DFT results

DFT (PBEsol) gives rhombohedral MnHfO3 (R-3) (remark: doubtful) an electron effective mass of 0.88 m_0.
DFT (PBE) predicts that NaLaTi2O6 (Amm2) (+2.4% biaxial strain in the (010) plane, other dimensions held) has an electron effective mass of 0.94 m_0.
DFT (r2SCAN) gives monoclinic Ga5AlAs6 (Cm) (ε_biax = -1% in the (001) plane) an electron effective mass of 0.10 m_0.
DFT-LDA gives monoclinic In3TeSeS (Cm) (at 1.5 GPa) (remark: doubtful: the gap is so narrow that the bands may be inverted) an electron effective mass of 0.08 m_0.
rev-vdW-DF2 predicts that monoclinic ordered MoSe1.25S0.75 (Cm) (uniaxial strain ∥ [010]: -0.5%) (remark: doubtful) has an electron effective mass of 0.62 m_0.
RPBE predicts that monoclinic AuGaCl4 (C2/m) has an electron effective mass of 0.48 m_0.
vdW-DF2 gives ScNbO4 (P-4m2) (remark: doubtful) an electron effective mass of 0.63 m_0.
DFT (PBE) gives H2CdSnO4 (Pm) an electron effective mass of 0.24 m_0.
DFT-LDA predicts that a sheet of GeTe has an electron effective mass of 0.10 m_0.
r2SCAN+rVV10 gives trigonal ordered GaTe0.25Se0.75 (P3m1) an electron effective mass of 0.12 m_0.
DFT (PBEsol) predicts that tetragonal Sr2PbTiO6 (P4/mmm) has an electron effective mass of 0.31 m_0.
DFT (PBE) predicts that tetragonal NaBiHf2O6 (P4mm) has an electron effective mass of 0.97 m_0.
SCAN predicts that Ca2ZrTiO6 (P4mm) has an electron effective mass of 0.82 m_0.
GFN1-xTB (tight binding) gives SnSi4C5 (R3m) an electron effective mass of 0.60 m_0.
WC gives orthorhombic ordered Hf0.5Ti0.5NCl (Pmm2) (remark: doubtful) an electron effective mass of 0.46 m_0.
DFT (PBEsol) gives tetragonal lutetium tantalate (P-4m2) (remark: doubtful) an electron effective mass of 0.65 m_0.